Simulation summary

With PBE+D3(BJ), we obtain for a phosphorus-on-sulfur substitution (PS) in monoclinic NbSeSBr2 [C2/m, monoclinic] (on 1 of 6 sublattice sites) a unit cell dimension a of 6.577 Å, a b-axis length of 11.63 Å, a c of 6.776 Å, a mean shortest interatomic distance from the doping site of 2.225 Å and a volumetric strain based on volume per atom of -0.094 %. With PBE, we obtain for a magnesium-on-zinc substitution (MgZn) in rhombohedral Ag3Zn2 [R-3m, rhombohedral] (on 1 of 14 sublattice sites) a unit cell dimension a of 2.913 Å, a c of 34.55 Å, a mean distance between the dopant and its 12 nearest neighbours of 2.883 Å and a volumetric strain based on volume per atom of 0.742 %. With PBEsol, we obtain for CuPt-ordered Ga0.5Al0.5As [R3m, rhombohedral] a unit cell dimension a of 4.008 Å, a c of 19.63 Å, a calculated density of 4.497 g/cm^3, a mean nearest-neighbor separation of 2.453 Å and a minimum distance between any two atoms of 2.452 Å. With PBEsol, we obtain for a 2D form of germanium monoxide a unit cell dimension a of 2.950 Å, a b-axis length of 4.426 Å, a mean nearest-neighbor separation of 1.947 Å, a separation of the outermost nuclei along the surface normal of 2.281 Å and a mean Ge–neighbor distance (3 nearest neighbors) of 1.949 Å. Calculations on P substituting for Se (site 4 of 5) in Zr2Sn2S3Se5 [P1] (1 in 10) with PBE+D3(BJ) yield a unit cell dimension a of 3.704 Å, a b-axis length of 6.470 Å, a c of 12.41 Å, a mean distance between the dopant and its 3 nearest neighbours of 2.598 Å and a volumetric strain based on volume per atom of -1.716 %. With PBE, we obtain for an aluminum-on-zinc substitution (AlZn) in tetragonal ordered Mg0.75Zn0.25O [P4/mmm, tetragonal] (on 1 of 4 sublattice sites) a unit cell dimension a of 3.034 Å, a c of 8.528 Å, a mean distance between the dopant and its 6 nearest neighbours of 1.975 Å and a volumetric strain based on volume per atom of 0.703 %. With PBEsol, we obtain for monoclinic ScAl2In3N6 [C2/m, monoclinic] a unit cell dimension a of 5.422 Å, a b-axis length of 9.413 Å, a c of 5.436 Å, a calculated density of 6.688 g/cm^3, a mean nearest-neighbor separation of 2.147 Å and a cell angle beta (conventional cell) of 109.3 deg. Calculations on P substituting for C (site 3 of 3) in Ti8C5 [R-3m] (5% P) with PBE yield a unit cell dimension a of 6.162 Å, a c of 15.10 Å, a mean distance between the dopant and its 6 nearest neighbours of 2.323 Å and a volumetric strain based on volume per atom of 2.443 %. With PBEsol, we obtain for a lead-on-indium substitution (PbIn) (site 1 of 6) in monoclinic In6AlP2As5 [Cm, monoclinic] (16.7% Pb-doped) a unit cell dimension a of 18.62 Å, a b-axis length of 4.237 Å, a c of 10.47 Å, a mean distance between the dopant and its 4 nearest neighbours of 2.764 Å and a volumetric strain based on volume per atom of 3.178 %. Calculations on Nb substituting for Al in B2 AlRu [Pm-3m] (6.25% Nb) with r2SCAN yield a unit cell dimension a of 2.995 Å, a mean distance between the dopant and its 8 nearest neighbours of 2.624 Å and a volumetric strain based on volume per atom of 1.323 %. With rev-vdW-DF2, we obtain for graphite (C) [P63/mmc] a unit cell dimension a of 2.468 Å, a c of 6.598 Å, a calculated density of 2.292 g/cm^3, a mean nearest-neighbor separation of 1.425 Å and a mean layer spacing of 3.299 Å. Measurements on it find a = 2.46, c = 6.73 Å (graphite) and a density of 3.51 g/cm³ (lonsdaleite). With PBEsol, we obtain for orthorhombic Hf2TiC3 [Immm, orthorhombic] a unit cell dimension a of 3.192 Å, a b-axis length of 4.521 Å, a c of 9.562 Å, a calculated density of 10.61 g/cm^3, a mean nearest-neighbor separation of 2.235 Å and a minimum distance between any two atoms of 2.217 Å.